Computed values

Calculations on ScTaO4 (space group Pnc2) with PBEsol yield a theoretical E_g^dir of 3.606 eV.